With r²SCAN + harmonic transition-state theory, we obtain for B diffusing interstitially in CoSi (#198) (remark: not checked against measurements; most of the impurity would be trapped at vacancies, so a measured diffusivity would be lower) a log₁₀ D (D in m²/s) at 100 °C of -27.7, a log₁₀ D (D in m²/s) at 400 °C of -17.9, a log₁₀ D (D in m²/s) at 800 °C of -13.4, an activation energy for diffusion from the Arrhenius slope at 400 °C of 1.63 eV and a base-10 logarithm of the Arrhenius prefactor for diffusion in m²/s at 400 °C of -5.7.
With ωB97X-D3(BJ), we obtain for the gas-phase abstraction MoCp2Cl2 + SiH3 → MoCp2Cl + SiH3Cl a q_Mo (Hirshfeld, product 1) of 0.41 e, a distance between the newly bonded Si and Cl atoms in the second product of 2.05 Å, a Mayer bond order of the second product's new silicon–chlorine bond of 1.13 and a Si Hirshfeld charge (product 2) of 0.34 e.
Calculations on a Ga atom (bonded to 5 O; 3.75 Å from the defect) at an O vacancy with one H 2.6 Å away (charge -1; as H on metal; the missing O was bonded to 2 In and 1 Ga; the metals nearest to the vacant site are In at 1.4 Å, In at 1.9 Å, Ga at 2.2 Å, In at 3.4 Å and In at 3.4 Å) in indium gallium oxide (amorphous, 2 In per 1 Ga) with LAK on r²SCAN geometries (remark: such values missed their lab check; a learned potential made the glass; metals trap two of the electrons, and in HSE06 such forms are almost never as stable as charge +1) yield a quadrupole interaction constant C_Q of the ⁷¹Ga nucleus of 27.3 MHz.
With harmonic transition-state theory on r²SCAN+rVV10//rev-vdW-DF2, we obtain for SiH3F* → SiH2F* + H* on the Ni/Si-terminated NiSi(010) surface (lattice parameters b < a < c) (remark: the same calculation in rev-vdW-DF2 missed its lab check on barriers; the barrier may be too low, as DFT didn't follow the whole path) a base-10 logarithm of the forward reaction rate constant in s⁻¹ at 200 °C of 11.5, a base-10 logarithm of the forward reaction rate constant in s⁻¹ at 300 °C of 11.8, a base-10 logarithm of the forward reaction rate constant in s⁻¹ at 400 °C of 12.1 and a log10 of the probability of reaction per surface impingement from the gas at 300 °C of 0.0.
Calculations on the reaction of gaseous MoI4 with 12 SiH2Cl2(g) to give solid MoSi2, 8 SiHCl3(g), 2 SiI2(g) and 8 H2(g) with optB88-vdW//rev-vdW-DF2 (remark: this method missed its lab check, putting depositions too far uphill) yield an electronic energy of reaction of -0.58 eV, a reaction free energy at 200 °C with each gas at 1 bar of -3.12 eV, a reaction free energy at 300 °C with each gas at 1 bar of -3.57 eV and a reaction free energy at 400 °C with each gas at 1 bar of -4.03 eV.
Calculations on an O atom (bonded to 3 In; 3.10 Å from the defect) at two interstitial H from a split H2 (charge 0; as one H on metal and a hydroxyl; the metals nearest to either H are In at 1.8 Å, Zn at 2.3 Å, In at 2.6 Å, In at 2.8 Å and In at 3.2 Å) in indium zinc oxide (amorphous, 5 In per 1 Zn) with LAK on r²SCAN geometries (remark: such values missed their lab check; a learned potential made the glass) yield a C_Q (e²qQ/h) of ¹⁷O of 4.83 MHz.
With PBEsol + Landauer transport, we obtain for Mg substituting for Al at the Σ5 (310)[001] symmetric tilt grain boundary in L12 Al3Sc (1.89 solute atoms per nm²) (remark: the same calculation in r2SCAN missed its lab check on pure metals' clean boundaries; may not be converged) a solute-induced increase in specific grain boundary resistance of 0 fΩ m², a specific resistance (resistance × area) of 1.76 fΩ m², a mean reflection coefficient for electrons of 50.6 % and a Landauer conductance per unit area of 0.2873 ×10¹⁵ S/m².
With DFT-PBEsol, we obtain for ZB GaN containing 8.33% beryllium and 8.33% titanium (cation basis) (stress-free, one quasi-random Ga40Be4Ti4N48 cell) (remark: not checked against measurements) an energy relative to the wurtzite phase of 1.1 meV per formula unit.
Calculations on Be on Cd's site in zinc-blende CdTe (F-43m) with DFT-HSE06 yield an only stable charge state of 0.00 e.
Calculations on Mo on Ga's site in β-Ga2O3 (C2/m) (charge +2, spin 1/2, on the Ga site with 6 O at a mean 2.00 Å, about Cs symmetry) with r²SCAN on HSE06 geometries yield a total spin population on the Ga atoms of 0.05 electrons, a total spin population on the Mo atoms of 0.81 electrons and a total spin population on the O atoms of 0.14 electrons.
Calculations on a Se–In defect pair (Se_Si–In_Si) in Si (net spin 0 μB at charge +1 and 1 μB at charge 0) with HISS (remark: such values missed their lab check) yield a Franck–Condon shift dFC in charge state +1, from the geometry of charge state 0 of 0.05 eV, a Huang–Rhys factor on the q = +1 potential energy surface, starting from the q = 0 structure of 3.1, a ħω_eff, charge state q = +1, along the +1/0 configuration coordinate of 18 meV, a Franck–Condon shift dFC in charge state 0, from the geometry of charge state +1 of 0.05 eV, a Huang–Rhys factor on the q = 0 potential energy surface, starting from the q = +1 structure of 2.8 and a ħω_eff, charge state q = 0, along the +1/0 configuration coordinate of 16 meV.
With DFT-r2SCAN, we obtain for Mn at the Σ19 (331)[1-10] symmetric tilt grain boundary in fcc Cu (substituting for Cu, 0.9 solute atoms per nm²) a nearest-neighbour Mn–Cu spacing (minimum) of 2.56 Å, a Bader partial charge on the Mn solute of 0.73 e, a GB expansion along the plane normal, referenced to the clean GB of 0.02 Å and a manganese solute magnetic moment of 3.98 μB.